Task: estimate the SCAN result for PbGa [Pm-3m].
Answer: density of electronic states g(E) within roughly 0.2 eV on either side of the Fermi level 0.444 states/eV per atom and mean Fermi velocity ⟨vF⟩ 14.40 10⁵ m/s

Task: estimate the PBEsol result for orthorhombic CoNi₂CuAl₄ [Pmmm, no. 47] (+0.75% uniaxial strain along [001]).
Answer: density of electronic states g(E) within roughly 0.2 eV on either side of the Fermi level 0.465 states/eV per atom

Task: estimate the PBE result for L12 LuGa₃ (+4.5% uniaxial strain along [111]).
Answer: density of electronic states g(E) within roughly 0.2 eV on either side of the Fermi level 0.389 states/eV per atom, mean Fermi velocity ⟨vF⟩ 7.548 10⁵ m/s, elastic strain energy 11.87 meV atom⁻¹ and tension-positive uniaxial stress 3.919 GPa

Task: estimate the r²SCAN result for monoclinic TaNbCN [Pm, no. 6].
Answer: density of electronic states g(E) within roughly 0.2 eV on either side of the Fermi level 0.518 states/eV per atom

Task: estimate the PBE result for tetragonal Co₂GaSn [P4/mmm, no. 123] (at 9 GPa) (remark: doubtful: the average over energy may be far from the value at the Fermi level itself, and can even change the other way).
Answer: density of electronic states g(E) within roughly 0.2 eV on either side of the Fermi level 0.436 states/eV per atom and spin polarisation in the vicinity of the Fermi level 20.82 %

Task: estimate the WC result for cubic ordered Cs₀.₅K₀.₅ [Pm3̄m, no. 221] (-3% biaxial strain in the (001) plane, other dimensions held).
Answer: density of electronic states g(E) within roughly 0.2 eV on either side of the Fermi level 0.970 states/eV per atom, mean Fermi velocity ⟨vF⟩ 4.269 10⁵ m/s, elastic strain energy 1.609 meV atom⁻¹ and average in-plane stress (tensile positive) -0.170 GPa

Q: What does WC give for tetragonal Nb₂CN [P4/mmm, no. 123]?
A: The density of electronic states g(E) within roughly 0.2 eV on either side of the Fermi level is 0.429 states/eV per atom and the mean Fermi velocity ⟨vF⟩ is 8.130 10⁵ m/s.

Task: estimate the r²SCAN result for BiInSTe2 [R3m].
Answer: density of electronic states g(E) within roughly 0.2 eV on either side of the Fermi level 0.171 states/eV per atom

Task: estimate the LDA (VWN) result for TiCoMoAl [F-43m] (on the lattice of TiWMoAl).
Answer: density of electronic states g(E) within roughly 0.2 eV on either side of the Fermi level 1.259 states/eV per atom, spin polarisation in the vicinity of the Fermi level -13.86 % and largest atomic spin magnetic moment 1.402 Bohr magnetons

Q: What does LDA give for trigonal MoVS₂Se₂ [P3m1, no. 156] (+3% biaxial strain in the (0001) plane) (remark: doubtful: the average over energy may be far from the value at the Fermi level itself, and can even change the other way)?
A: The density of electronic states g(E) within roughly 0.2 eV on either side of the Fermi level is 0.374 states/eV per atom and the spin polarisation in the vicinity of the Fermi level is -44.11 %.

Task: estimate the PBE result for cubic Laves phase ScAl₂.
Answer: density of electronic states g(E) within roughly 0.2 eV on either side of the Fermi level 0.602 states/eV per atom

Q: What does LDA give for orthorhombic NiCu [Cmmm, no. 65] (remark: doubtful: the k-mesh, or the interpolation on it, may be too coarse)?
A: The density of electronic states g(E) within roughly 0.2 eV on either side of the Fermi level is 0.851 states/eV per atom and the mean Fermi velocity ⟨vF⟩ is 3.371 10⁵ m/s.

Q: What does PBE give for cubic ScNaSn [F4̄3m, no. 216]?
A: The density of electronic states g(E) within roughly 0.2 eV on either side of the Fermi level is 0.239 states/eV per atom and the mean Fermi velocity ⟨vF⟩ is 4.138 10⁵ m/s.

Task: estimate the BLYP result for B2 AuCd [Pm3̄m, no. 221].
Answer: density of electronic states g(E) within roughly 0.2 eV on either side of the Fermi level 0.292 states/eV per atom and mean Fermi velocity ⟨vF⟩ 14.48 10⁵ m/s

Q: What does PBE give for hexagonal FePtNi₂ [P6̄m2, no. 187] (-1.2% uniaxial strain along [1-100])?
A: The density of electronic states g(E) within roughly 0.2 eV on either side of the Fermi level is 1.043 states/eV per atom, the mean Fermi velocity ⟨vF⟩ is 3.020 10⁵ m/s, the spin polarisation in the vicinity of the Fermi level is -64.68 %, the largest atomic spin magnetic moment is 2.714 Bohr magnetons, the elastic strain energy is 1.782 meV atom⁻¹ and the tension-positive uniaxial stress is -3.486 GPa.

Q: What does vdW-DF-cx give for monoclinic Al₂B₃N₂P₃ [Cm, no. 8] (+3% uniaxial strain along [010])?
A: The density of electronic states g(E) within roughly 0.2 eV on either side of the Fermi level is 0.115 states/eV per atom.

Task: estimate the r²SCAN+rVV10 result for orthorhombic YReOs₂Si₂ [Cmmm, no. 65] (at 4.5 GPa).
Answer: density of electronic states g(E) within roughly 0.2 eV on either side of the Fermi level 0.640 states/eV per atom

Task: estimate the PBE result for rhombohedral Fe₂PBr [R3̄m, no. 166] (at 6 GPa) (remark: doubtful).
Answer: density of electronic states g(E) within roughly 0.2 eV on either side of the Fermi level 0.463 states/eV per atom and spin polarisation in the vicinity of the Fermi level -51.33 %

Q: What does LDA give for trigonal AlB₃N₃P [P3m1, no. 156] (at 0.5 GPa)?
A: The density of electronic states g(E) within roughly 0.2 eV on either side of the Fermi level is 0.090 states/eV per atom.

Task: estimate the PBEsol result for trigonal HfMoCN [P3m1, no. 156].
Answer: density of electronic states g(E) within roughly 0.2 eV on either side of the Fermi level 0.362 states/eV per atom and mean Fermi velocity ⟨vF⟩ 3.546 10⁵ m/s

Task: estimate the LDA result for trigonal NiAgIn₃ [P3m1, no. 156] (-0.5% biaxial strain in the (10-10) plane).
Answer: density of electronic states g(E) within roughly 0.2 eV on either side of the Fermi level 0.284 states/eV per atom

Q: What does r²SCAN give for hexagonal PtTe [P6₃/mmc, no. 194] (remark: doubtful)?
A: The density of electronic states g(E) within roughly 0.2 eV on either side of the Fermi level is 0.581 states/eV per atom and the mean Fermi velocity ⟨vF⟩ is 5.901 10⁵ m/s.

Q: What does rSCAN give for orthorhombic ordered TaAs₀.₅P₀.₅ [Imm2, no. 44]?
A: The density of electronic states g(E) within roughly 0.2 eV on either side of the Fermi level is 0.123 states/eV per atom.

Q: What does r²SCAN+D3(BJ) give for trigonal InGa₂SbBi₂ [P3m1, no. 156] (+1.5% biaxial strain in the (0001) plane)?
A: The density of electronic states g(E) within roughly 0.2 eV on either side of the Fermi level is 0.056 states/eV per atom, the elastic strain energy is 4.039 meV atom⁻¹ and the average in-plane stress (tensile positive) is 1.320 GPa.